r2SCAN run on CuNb2Si2 (C2/m, monoclinic) finished: C11 = 303 GPa, C12 = 149 GPa, C13 = 116 GPa, C22 = 300 GPa, C23 = 153 GPa, C33 = 336 GPa
r2SCAN run on CoYC2 (Cc, monoclinic) finished: C46 = 5.0 GPa